Calculated properties

C9H11N3O2S (Cc)
functional: r2SCAN+rVV10 shifted to the HSE06 gap
energy at which direct absorption first reaches 1 per micrometre: 3.33 eV
calculated offset of the absorption onset above the band gap: 0.00 eV
energy at which direct absorption first reaches 10 per micrometre: 3.34 eV
direct-transition absorption coefficient α(589 nm): 0.00 per μm
ideal solar cell efficiency for a 0.5 μm thick absorber with direct absorption only: 2.1 %

NaBaIF<sub>2</sub> (P4mm, No. 99)
functional: r2SCAN+rVV10 shifted to the HSE06 gap
energy at which direct absorption first reaches 1 per micrometre: 5.56 eV
calculated offset of the absorption onset above the band gap: 0.03 eV
energy at which direct absorption first reaches 10 per micrometre: 6.29 eV
direct-transition absorption coefficient α(589 nm): 0.00 per μm
ideal solar cell efficiency for a 0.5 μm thick absorber with direct absorption only: 0.0 %

TlFeCl<sub>5</sub> (P-1, No. 2)
functional: r2SCAN+U+rVV10 shifted to the HSE06 gap
energy at which direct absorption first reaches 1 per micrometre: 2.94 eV
calculated offset of the absorption onset above the band gap: 0.18 eV
energy at which direct absorption first reaches 10 per micrometre: 3.04 eV
direct-transition absorption coefficient α(589 nm): 0.00 per μm
ideal solar cell efficiency for a 0.5 μm thick absorber with direct absorption only: 4.9 %

Rb<sub>3</sub>NpO<sub>4</sub>(OH)<sub>2</sub>·H<sub>2</sub>O (P2<sub>1</sub>/c, No. 14)
functional: r2SCAN shifted to the HSE06 gap with spin–orbit coupling
energy at which direct absorption first reaches 1 per micrometre: 3.85 eV
calculated offset of the absorption onset above the band gap: 0.47 eV
energy at which direct absorption first reaches 10 per micrometre: 4.82 eV
direct-transition absorption coefficient α(589 nm): 0.00 per μm
ideal solar cell efficiency for a 0.5 μm thick absorber with direct absorption only: 0.3 %

KNaBeF<sub>4</sub> (P2<sub>1</sub>/m, No. 11)
functional: r2SCAN shifted to the HSE06 gap
energy at which direct absorption first reaches 1 per micrometre: 9.67 eV
calculated offset of the absorption onset above the band gap: 0.28 eV
energy at which direct absorption first reaches 10 per micrometre: 10.22 eV
direct-transition absorption coefficient α(589 nm): 0.00 per μm
ideal solar cell efficiency for a 0.5 μm thick absorber with direct absorption only: 0.0 %

KScCr<sub>2</sub>O<sub>8</sub> (P-3m1, No. 164)
functional: r2SCAN shifted to the HSE06 gap
energy at which direct absorption first reaches 1 per micrometre: 3.92 eV
calculated offset of the absorption onset above the band gap: 0.21 eV
energy at which direct absorption first reaches 10 per micrometre: 3.98 eV
direct-transition absorption coefficient α(589 nm): 0.00 per μm
ideal solar cell efficiency for a 0.5 μm thick absorber with direct absorption only: 0.1 %

PbAl2Si2O8 (C2/c)
functional: r2SCAN shifted to the HSE06 gap
energy at which direct absorption first reaches 1 per micrometre: 6.16 eV
calculated offset of the absorption onset above the band gap: 0.21 eV
energy at which direct absorption first reaches 10 per micrometre: 6.37 eV
direct-transition absorption coefficient α(589 nm): 0.00 per μm
ideal solar cell efficiency for a 0.5 μm thick absorber with direct absorption only: 0.0 %

C<sub>23</sub>H<sub>29</sub>O<sub>4</sub>P (P1, No. 1)
functional: r2SCAN+rVV10 shifted to the HSE06 gap
energy at which direct absorption first reaches 1 per micrometre: 5.29 eV
calculated offset of the absorption onset above the band gap: 0.04 eV
energy at which direct absorption first reaches 10 per micrometre: 5.44 eV
direct-transition absorption coefficient α(589 nm): 0.00 per μm
ideal solar cell efficiency for a 0.5 μm thick absorber with direct absorption only: 0.0 %

Rb<sub>2</sub>AmTe<sub>3</sub>O<sub>12</sub> (R-3m, No. 166)
functional: r2SCAN shifted to the HSE06 gap
energy at which direct absorption first reaches 1 per micrometre: 3.26 eV
calculated offset of the absorption onset above the band gap: 0.07 eV
energy at which direct absorption first reaches 10 per micrometre: 4.51 eV
direct-transition absorption coefficient α(589 nm): 0.00 per μm
ideal solar cell efficiency for a 0.5 μm thick absorber with direct absorption only: 2.2 %

gadolinium pyrogermanate (Gd<sub>2</sub>Ge<sub>2</sub>O<sub>7</sub>) (P1, No. 1)
functional: r2SCAN shifted to the HSE06 gap
energy at which direct absorption first reaches 1 per micrometre: 5.62 eV
calculated offset of the absorption onset above the band gap: 0.41 eV
energy at which direct absorption first reaches 10 per micrometre: 6.20 eV
direct-transition absorption coefficient α(589 nm): 0.00 per μm
ideal solar cell efficiency for a 0.5 μm thick absorber with direct absorption only: 0.0 %

Li2CrO2 (Immm)
functional: r2SCAN+U shifted to the HSE06 gap
energy at which direct absorption first reaches 1 per micrometre: 3.56 eV
calculated offset of the absorption onset above the band gap: 0.19 eV
energy at which direct absorption first reaches 10 per micrometre: 3.66 eV
direct-transition absorption coefficient α(589 nm): 0.00 per μm
ideal solar cell efficiency for a 0.5 μm thick absorber with direct absorption only: 1.1 %

Sr<sub>2</sub>VO(AsO<sub>4</sub>)<sub>2</sub> (Cc, No. 9)
functional: r2SCAN+U shifted to the HSE06 gap
energy at which direct absorption first reaches 1 per micrometre: 4.47 eV
calculated offset of the absorption onset above the band gap: 1.23 eV
energy at which direct absorption first reaches 10 per micrometre: 5.46 eV
direct-transition absorption coefficient α(589 nm): 0.00 per μm
ideal solar cell efficiency for a 0.5 μm thick absorber with direct absorption only: 0.7 %

C<sub>8</sub>H<sub>16</sub>FeN<sub>4</sub>Na<sub>2</sub>O<sub>4</sub>S<sub>2</sub> (P2<sub>1</sub>/c, No. 14)
functional: r2SCAN+rVV10 shifted to the HSE06 gap
energy at which direct absorption first reaches 1 per micrometre: 5.26 eV
calculated offset of the absorption onset above the band gap: 0.04 eV
energy at which direct absorption first reaches 10 per micrometre: 6.58 eV
direct-transition absorption coefficient α(589 nm): 0.00 per μm
ideal solar cell efficiency for a 0.5 μm thick absorber with direct absorption only: 0.0 %

CsZn2PuBr8 (R-3)
functional: r2SCAN+rVV10 shifted to the HSE06 gap
energy at which direct absorption first reaches 1 per micrometre: 4.01 eV
calculated offset of the absorption onset above the band gap: 0.82 eV
energy at which direct absorption first reaches 10 per micrometre: 5.75 eV
direct-transition absorption coefficient α(589 nm): 0.00 per μm
ideal solar cell efficiency for a 0.5 μm thick absorber with direct absorption only: 0.4 %

Li3Ge2Cl7 (Cmc21)
functional: r2SCAN shifted to the HSE06 gap
energy at which direct absorption first reaches 1 per micrometre: 4.48 eV
calculated offset of the absorption onset above the band gap: 0.12 eV
energy at which direct absorption first reaches 10 per micrometre: 4.63 eV
direct-transition absorption coefficient α(589 nm): 0.00 per μm
ideal solar cell efficiency for a 0.5 μm thick absorber with direct absorption only: 0.0 %

Cs<sub>3</sub>BaGe<sub>2</sub>Br<sub>9</sub> (P-3m1, No. 164)
functional: r2SCAN+rVV10 shifted to the HSE06 gap
energy at which direct absorption first reaches 1 per micrometre: 2.92 eV
calculated offset of the absorption onset above the band gap: 0.06 eV
energy at which direct absorption first reaches 10 per micrometre: 3.21 eV
direct-transition absorption coefficient α(589 nm): 0.00 per μm
ideal solar cell efficiency for a 0.5 μm thick absorber with direct absorption only: 5.6 %

Nd<sub>2</sub>ZnMnO<sub>6</sub> (C2/m, No. 12)
functional: r2SCAN+U shifted to the HSE06 gap
remark: 4f levels left out
energy at which direct absorption first reaches 1 per micrometre: 3.71 eV
calculated offset of the absorption onset above the band gap: 0.22 eV
energy at which direct absorption first reaches 10 per micrometre: 3.95 eV
direct-transition absorption coefficient α(589 nm): 0.00 per μm
ideal solar cell efficiency for a 0.5 μm thick absorber with direct absorption only: 0.5 %

CaGaIO<sub>6</sub> (P-31c, No. 163)
functional: r2SCAN shifted to the HSE06 gap
energy at which direct absorption first reaches 1 per micrometre: 5.09 eV
calculated offset of the absorption onset above the band gap: 0.37 eV
energy at which direct absorption first reaches 10 per micrometre: 5.66 eV
direct-transition absorption coefficient α(589 nm): 0.00 per μm
ideal solar cell efficiency for a 0.5 μm thick absorber with direct absorption only: 0.0 %

C<sub>19</sub>H<sub>14</sub>F<sub>2</sub>O<sub>5</sub> (P-1, No. 2)
functional: r2SCAN+rVV10 shifted to the HSE06 gap
energy at which direct absorption first reaches 1 per micrometre: 3.64 eV
calculated offset of the absorption onset above the band gap: 0.01 eV
energy at which direct absorption first reaches 10 per micrometre: 3.67 eV
direct-transition absorption coefficient α(589 nm): 0.00 per μm
ideal solar cell efficiency for a 0.5 μm thick absorber with direct absorption only: 0.7 %

Bi<sub>3</sub>AsO<sub>7</sub> (C222<sub>1</sub>, No. 20)
functional: r2SCAN shifted to the HSE06 gap
energy at which direct absorption first reaches 1 per micrometre: 3.34 eV
calculated offset of the absorption onset above the band gap: 0.41 eV
energy at which direct absorption first reaches 10 per micrometre: 3.72 eV
direct-transition absorption coefficient α(589 nm): 0.00 per μm
ideal solar cell efficiency for a 0.5 μm thick absorber with direct absorption only: 1.9 %

Y<sub>5</sub>O<sub>4</sub>(SeO<sub>3</sub>)<sub>2</sub>Cl<sub>3</sub> (C2/m, No. 12)
functional: r2SCAN shifted to the HSE06 gap
energy at which direct absorption first reaches 1 per micrometre: 5.78 eV
calculated offset of the absorption onset above the band gap: 0.35 eV
energy at which direct absorption first reaches 10 per micrometre: 5.98 eV
direct-transition absorption coefficient α(589 nm): 0.00 per μm
ideal solar cell efficiency for a 0.5 μm thick absorber with direct absorption only: 0.0 %

CsPrTiS4 (P21/m)
functional: r2SCAN+rVV10 shifted to the HSE06 gap
remark: 4f levels left out
energy at which direct absorption first reaches 1 per micrometre: 3.24 eV
calculated offset of the absorption onset above the band gap: 0.14 eV
energy at which direct absorption first reaches 10 per micrometre: 3.48 eV
direct-transition absorption coefficient α(589 nm): 0.00 per μm
ideal solar cell efficiency for a 0.5 μm thick absorber with direct absorption only: 2.6 %

Ra<sub>2</sub>CdO<sub>2</sub>Cl<sub>2</sub> (C2/m, No. 12)
functional: r2SCAN+rVV10 shifted to the HSE06 gap
energy at which direct absorption first reaches 1 per micrometre: 4.93 eV
calculated offset of the absorption onset above the band gap: 0.47 eV
energy at which direct absorption first reaches 10 per micrometre: 5.89 eV
direct-transition absorption coefficient α(589 nm): 0.00 per μm
ideal solar cell efficiency for a 0.5 μm thick absorber with direct absorption only: 0.0 %

Ra2AmTaO6 (I4/m)
functional: r2SCAN shifted to the HSE06 gap
energy at which direct absorption first reaches 1 per micrometre: 3.20 eV
calculated offset of the absorption onset above the band gap: 0.27 eV
energy at which direct absorption first reaches 10 per micrometre: 3.24 eV
direct-transition absorption coefficient α(589 nm): 0.00 per μm
ideal solar cell efficiency for a 0.5 μm thick absorber with direct absorption only: 1.5 %

FrNbOBr<sub>4</sub> (C2, No. 5)
functional: r2SCAN+rVV10 shifted to the HSE06 gap
energy at which direct absorption first reaches 1 per micrometre: 2.83 eV
calculated offset of the absorption onset above the band gap: 0.04 eV
energy at which direct absorption first reaches 10 per micrometre: 2.97 eV
direct-transition absorption coefficient α(589 nm): 0.00 per μm
ideal solar cell efficiency for a 0.5 μm thick absorber with direct absorption only: 6.5 %

GdTa<sub>7</sub>O<sub>19</sub> (P-6c2, No. 188)
functional: r2SCAN shifted to the HSE06 gap
energy at which direct absorption first reaches 1 per micrometre: 5.01 eV
calculated offset of the absorption onset above the band gap: 0.21 eV
energy at which direct absorption first reaches 10 per micrometre: 5.29 eV
direct-transition absorption coefficient α(589 nm): 0.00 per μm
ideal solar cell efficiency for a 0.5 μm thick absorber with direct absorption only: 0.0 %

C<sub>10</sub>H<sub>14</sub>N<sub>2</sub>O<sub>6</sub>S<sub>2</sub> (P2<sub>1</sub>/c, No. 14)
functional: r2SCAN+rVV10 shifted to the HSE06 gap
energy at which direct absorption first reaches 1 per micrometre: 3.74 eV
calculated offset of the absorption onset above the band gap: 0.00 eV
energy at which direct absorption first reaches 10 per micrometre: 3.88 eV
direct-transition absorption coefficient α(589 nm): 0.00 per μm
ideal solar cell efficiency for a 0.5 μm thick absorber with direct absorption only: 0.4 %

ZnSeO3·H2O (P21/c)
functional: r2SCAN+rVV10 shifted to the HSE06 gap
energy at which direct absorption first reaches 1 per micrometre: 5.96 eV
calculated offset of the absorption onset above the band gap: 0.06 eV
energy at which direct absorption first reaches 10 per micrometre: 6.16 eV
direct-transition absorption coefficient α(589 nm): 0.00 per μm
ideal solar cell efficiency for a 0.5 μm thick absorber with direct absorption only: 0.0 %

Tl<sub>2</sub>Pb<sub>3</sub>Br<sub>8</sub> (C2/m, No. 12)
functional: r2SCAN+rVV10 shifted to the HSE06 gap
energy at which direct absorption first reaches 1 per micrometre: 3.59 eV
calculated offset of the absorption onset above the band gap: 0.20 eV
energy at which direct absorption first reaches 10 per micrometre: 4.20 eV
direct-transition absorption coefficient α(589 nm): 0.00 per μm
ideal solar cell efficiency for a 0.5 μm thick absorber with direct absorption only: 0.9 %

Cs<sub>3</sub>Ca<sub>2</sub>PbF<sub>9</sub> (P-3m1, No. 164)
functional: r2SCAN shifted to the HSE06 gap
energy at which direct absorption first reaches 1 per micrometre: 6.74 eV
calculated offset of the absorption onset above the band gap: 0.10 eV
energy at which direct absorption first reaches 10 per micrometre: 6.86 eV
direct-transition absorption coefficient α(589 nm): 0.00 per μm
ideal solar cell efficiency for a 0.5 μm thick absorber with direct absorption only: 0.0 %

Li<sub>2</sub>SnN<sub>2</sub> (P-3m1, No. 164)
functional: r2SCAN shifted to the HSE06 gap
energy at which direct absorption first reaches 1 per micrometre: 3.47 eV
calculated offset of the absorption onset above the band gap: 0.29 eV
energy at which direct absorption first reaches 10 per micrometre: 4.19 eV
direct-transition absorption coefficient α(589 nm): 0.00 per μm
ideal solar cell efficiency for a 0.5 μm thick absorber with direct absorption only: 1.2 %

51R-SiC (R3m)
functional: r2SCAN shifted to the HSE06 gap
energy at which direct absorption first reaches 1 per micrometre: 4.88 eV
calculated offset of the absorption onset above the band gap: 1.94 eV
energy at which direct absorption first reaches 10 per micrometre: 5.41 eV
direct-transition absorption coefficient α(589 nm): 0.00 per μm
ideal solar cell efficiency for a 0.5 μm thick absorber with direct absorption only: 0.0 %